* Cu2Al3 (P-3m1), C at a vacancy of Cu near Cu on Al's site, replacing one 1a Al atom: RPBE (remark: not checked against measurements; may depend on the cell's size) relative formation energy versus the interstitial C–Al vacancy complex, vacancy on the 1an Al site -1.49 eV
* an interstitial O2 molecule in amorphous InGaZnO4 of low density (4.75 g/cm³), at a site beside a void where it rests at charge 0 as a triplet O2 molecule, with O bonded to Zn at 2.42 Å, and O bonded to no metal: HSE06 (remark: a learned potential made the glass; not checked against measurements, and a related check on crystals missed; one site in one model) (2-/0) charge transition level below the CBM 0.35 eV, (-/0) charge transition level below the CBM 0.43 eV, (2-/-) charge transition level below the CBM 0.27 eV
* Zn_6 on hydroxylated monoclinic HfO2(-111), terminal OH density 2.3 nm⁻², bridging OH density 2.3 nm⁻², adsorption only, no surface reaction: r²SCAN+rVV10 (remark: this method missed its lab check; the flat form may be barely stable, or a saddle; the flat form isn't level) ΔE(upright or heaped − flat-lying) -0.36 eV
* gallium nitride (GaN), pair made of substitutional Mn on the Ga site and substitutional Be on the Ga site, charge +1, Cs symmetry, local vibrational mode: the highest of 3 found about its light atoms, in a phonon gap: r2SCAN (remark: its lab check passed, but had no case like this) ν_harm 473 1/cm, harmonic wavenumber after ¹⁴N → ¹⁵N isotope substitution at an N site 1.74 Å from the defect Be atom 468 1/cm
* dissociation of adsorbed Hf(NH)Br3 into adsorbed Hf(NH)Br2 and Br on the Hf/N-terminated HfN(100) surface: optB88-vdW//rev-vdW-DF2 (remark: the same calculation in rev-vdW-DF2 missed its lab check) activation energy from the adsorbed reactant 0.69 eV
* titanium nitride (TiN) (Fm-3m), Cd impurity, element-rich limits at μ_i = μ_i(pure element) or where a vacancy formation energy reaches zero, other compounds neglected: r2SCAN (remark: this method missed its lab check) equilibrium E_a for Ti-vacancy-assisted diffusion from the ground-state site, Ti-rich 5.73 eV, equilibrium E_a for N-vacancy-assisted diffusion from the ground-state site, Ti-rich 5.75 eV, equilibrium E_a for Ti-vacancy-assisted diffusion from the ground-state site, N-rich 3.52 eV, equilibrium E_a for N-vacancy-assisted diffusion from the ground-state site, N-rich 12.40 eV
* the reactant complex of the gas-phase protolysis RhH2Cl + H2 → RhH3 + HCl, singlet: ωB97X-D3(BJ) ΔS(298 K, 1 bar) relative to separated reactants -112.7 J/(mol K), length of the additional Rh-H bond between the two reactants 1.67 angstrom, Mayer bond order of the extra rhodium–hydrogen bond connecting the two reactant fragments 0.42, Hirshfeld fragment charge (first reactant) -0.05 e
* the gas-phase ligand exchange MoO2I2 + TiCl4 → MoO2ClI + TiCl3I: PBE0-D3(BJ)//ωB97X-D3(BJ) (remark: not checked against measurements) TS enthalpy at 298 K relative to separated reactants (singlet pathway, step 2 of 2) 27.0 kJ mol⁻¹
* clean aluminum (111) surface, ordered monolayer of the amine C18H39N (R-NH2 → RNH2*, R = octadecyl): BEEF-vdW on rev-vdW-DF2 geometries (remark: this kind of calculation missed its lab check) surface coverage that minimizes the energy per molecule (out of 3.63, 4.15 and 4.84) 3.63 molecules/nm²
* amorphous oxide with a metal composition of In:Ga:Zn = 1:4:1, Zn atom (bonded to 4 O at 1.90 to 2.00 Å), defect-free, melt-quenched sample 5: r²SCAN with semicore states (remark: such values missed their lab check; a learned potential made the glass) ⁶⁷Zn quadrupolar coupling constant C_Q -14.1 MHz
* gallium zinc oxide (amorphous, 1 Ga per 2 Zn), Zn atom (with a share of the trapped electrons; neighbours O at 1.94 and 1.97 Å; nearest metal Zn at 2.37 Å; 2.89 Å from the defect) at interstitial H (charge -1; as a hydroxyl; nearest metals Ga at 2.4 Å, Zn at 2.4 Å, Zn at 2.5 Å, Zn at 2.6 Å and Zn at 2.7 Å): HSE06 on r²SCAN geometries (remark: such values missed their lab check; a learned potential made the glass; metals trap two of the electrons, and in HSE06 such forms are almost never as stable as charge +1) ⁶⁷Zn quadrupolar coupling constant C_Q 44.5 MHz, asymmetry parameter of the nuclear quadrupole interaction 0.50
* step Si2H6* + F* -> SiH3SiH2* + HF* on Si-terminated C54 TiSi2(111) at 15.4 F per nm² precoverage, surface cell area 1.36 nm²: rev-vdW-DF2 (remark: this method missed its lab check on clean surfaces' barriers; the surface itself rearranges; the layer rearranges into a lower form than its reference; it may split as it lands; an adsorbed state may be short-lived; the layer has a lower arrangement that the search missed; may include a further rebuilding of the surface) transition-state energy relative to the separately adsorbed reactants 2.20 eV
* carbon-doped oxide (SiCOH) with one CH3 for every three Si (amorphous Si30C10O55H30 model), reaction Si-O + CH3OH → Si-OCH3 + H-O of one molecule with one Si-O bond, transition structure for scission of a representative 1.62 Å bond in a 136° Si–O–Si bridge, target Si bound to 4 O, departing O to 2 Si: r²SCAN+rVV10 (remark: the glass is a bond-switching model; the highest of 2 saddles) imaginary frequency ω_i of the unstable mode in an otherwise rigid glass 852 1/cm, Si···O separation of the attacked centre and the leaving atom 1.83 angstrom, Si–O_mol distance at the attacked Si 1.79 angstrom, separation of the migrating hydrogen from the molecule-derived oxygen 1.26 angstrom, distance between the leaving-group oxygen and the transferring hydrogen 1.17 angstrom
* the gas-phase protolysis RuF5 + CH3CH2OH → Ru(CH3CH2O)F4 + HF: ωB97X-D3(BJ) activation entropy at 298 K and 1 bar from separated reactants, quartet path -174.4 J/(mol K), ZPE contribution to the activation enthalpy ΔH‡ from separated reactants, quartet path -1.2 kJ mol⁻¹
* heavily La-doped In2O3 (Ia-3) with 1.56% substitution on the In sublattice (4.8×10²⁰ cm⁻³), periodic array of neutral dopants, site beside 6 O, at the undoped r2SCAN lattice, a competing form, moved to the site beside 6 O, site symmetry -3: r2SCAN (remark: not checked against measurements) ΔE relative to the preferred form with site symmetry 2 0.04 eV, interatomic distance from La averaged over its first nearest neighbors (1NN) 2.375 angstrom, La off-center displacement 0.00 angstrom
* indium zinc oxide (amorphous, 5 In per 1 Zn), O atom (bonded to 3 In and 1 Zn; 3.04 Å from the defect) at an O vacancy holding one H (charge +1; as H on metal; the missing O was bonded to 3 In; nearest metals In at 2.0 Å, In at 2.0 Å, In at 2.2 Å, Zn at 3.3 Å and In at 3.6 Å): r2SCAN (remark: such values missed their lab check; a learned potential made the glass) ¹⁷O C_Q -3.29 MHz, asymmetry parameter of the nuclear quadrupole interaction 0.44
* bare Mo(110), ordered monolayer of the carboxylic acid C12H22O2 (R-COOH → RCOO* + ½ H2, R = undec-10-enyl), 3.58 molecules per nm², 1 per cell: optB88-vdW on rev-vdW-DF2 geometries (remark: not checked against measurements; a carboxylate has bent over, and binds through its carbon too) ΔE_rxn per molecule (vs uncoated surface + gas, negative if favourable) -3.52 eV
* CuCl(110), reaction Cu* + Cl* + CH3OH(g) → Cu vacancy + Cu(OCH3)(g) + HCl(g) at a top Cu atom (originally bonded to 3 Cl), 1.60 nm² cell: ωB97M-V//r²SCAN+rVV10 (remark: r2SCAN+rVV10 missed its lab check on which materials etch; the whole slab distorted, so it may not be the real surface) net reaction energy per atom removed 4.20 eV
* α-quartz SiO2 (P3221), P on Si's site next to Sn on Si's site, in its lowest form at each charge: DD-r²SCAN (remark: not checked against measurements) relaxation volume in charge state 0 16.7 Å^3
* TiO2:P (rutile, 4 P_Ti and 1 V_Ti in 16 formula units), lowest-energy configuration found, relaxed to zero stress, space group P1, ideal rutile axes with a ≤ b, single domain at 0 K and constant strain: r²SCAN+rVV10 with PBEsol's Born charges and ε∞ (remark: this method missed its lab check; the rutile cell can't hold a distortion that may lower it; the cell is polar, so this may be a frozen ferroelectric's response; undoped rutile TiO2 comes out much too soft) dielectric constant along a between fields of ±1 MV/cm 32.5, electric-field-induced polarisation at 1 MV/cm along the stiffer of the ±a directions 2.78 μC/cm2, energy storage density at 1 MV/cm along the a axis, in the stiffer sense 1.39 J/cm³, polarization change ΔP along a under 1 MV/cm applied in the dielectrically softer sense 2.80 μC/cm2, energy storage density (ESD) at 1 MV/cm in the softer of the ±a directions 1.40 J/cm³
* CuAu-I ordered InGaAs2 (P-4m2), Re on Ga's site, net spin 1 μB at charge +1 and 0 μB at charge 0: DD-r²SCAN mass-weighted displacement ΔQ between charge states +1 and 0 1.14 amu^½ Å, maximum atomic displacement between charge states +1 and 0 0.03 angstrom
* substitutional Nb impurity at a lattice site 4.6 Å beneath the (100) surface of W: r²SCAN+rVV10 on rescaled rev-vdW-DF2 geometries (remark: the same calculation in rev-vdW-DF2 missed its lab check on pure metals) reaction energy ΔE for host + Nb(s) → Nb-substituted host + W(s) -0.19 eV
* the aqueous cleavage of the Si-Ge bond of Si(OH)F2-GeH3 (a cluster model of SiGe) by HF2⁻, 3 further explicit waters, etchant at 1 mol/L, an alternative to the lowest path found, associative path: LC-ωPBE-D3(BJ)/SMD//B3LYP-D4 (remark: this method missed its lab check; ωB97M-V's barriers for Ge and SiGe are far above those from measured etch rates) activation free energy at 25 °C (largest rise from the reactants or any earlier minimum) 68.1 kJ mol⁻¹
* reaction EtCpH* → (EtCp)* + H* on Al-terminated Ni2Al3(10-11), EtCpH: 1-ethylcyclopentadiene: optB88-vdW//rev-vdW-DF2 (remark: not checked against measurements) ΔE of reaction with adsorbates at infinite separation -0.32 eV